Computed values

r²SCAN molecular dynamics run on fluorinated anatase TiO2(001), with 4.7 terminal F per nm², recoil ejection of O from the surface, single trajectory, O bonded to 3 Ti atoms of the slab and 1.90 Å lower than the highest atom, given 13.44 eV of kinetic energy along the outward normal, 1.28 nm² supercell, T = 0 K finished: perpendicular kinetic energy E⊥ of O at 48.29 fs = 1.09 eV, perpendicular kinetic energy E⊥ of O at 65.35 fs = 0.58 eV
r²SCAN molecular dynamics run on MgO(100) surface without adsorbates, recoil ejection of O from the surface, initial kinetic energy 13.41 eV on the highest O atom (O-Mg bonds to the surface: 5), velocity 50° from the outward normal at a random open azimuth, 1.41 nm² cell, 0 K, one trajectory finished: perpendicular kinetic energy E⊥ of O at 55.8 fs = 1.48 eV, perpendicular kinetic energy E⊥ of O at 67.3 fs = 1.22 eV
r²SCAN molecular dynamics run on fluorinated bixbyite In2O3(111), with 3.4 bridging F per nm², recoil ejection of O from the surface, kick along the outward normal to the O atom, which has 4 O-In bonds to the surface and lies 1.83 Å below the highest atom, 1.78 nm² cell at 0 K, one trajectory after a recoil of 8.18 eV finished: perpendicular kinetic energy E⊥ of O at 5.48 fs = 7.72 eV, perpendicular kinetic energy E⊥ of O at 11.25 fs = 6.49 eV, perpendicular kinetic energy E⊥ of O at 16.58 fs = 4.89 eV, perpendicular kinetic energy E⊥ of O at 24.33 fs = 2.74 eV, perpendicular kinetic energy E⊥ of O at 34.35 fs = 1.70 eV, perpendicular kinetic energy E⊥ of O at 46.35 fs = 1.10 eV
r²SCAN molecular dynamics run on 2×1 reconstructed Si0.5Ge0.5(100) surface, each dimer atom bearing one H, with O added at a density of 6.5 per square nanometre, recoil ejection of O from the surface, O kicked along the outward surface normal with 11.4 eV, bonded by 1 O-Ge and 1 O-Si bonds, 1.23 Å beneath the topmost atom, 1.22 nm² supercell, T = 0 K, single trajectory finished: perpendicular kinetic energy E⊥ of O at 4.67 fs = 10.26 eV, perpendicular kinetic energy E⊥ of O at 9.81 fs = 7.53 eV, perpendicular kinetic energy E⊥ of O at 14.9 fs = 5.12 eV, perpendicular kinetic energy E⊥ of O at 22.41 fs = 3.06 eV, perpendicular kinetic energy E⊥ of O at 31.24 fs = 1.86 eV, perpendicular kinetic energy E⊥ of O at 44.22 fs = 0.82 eV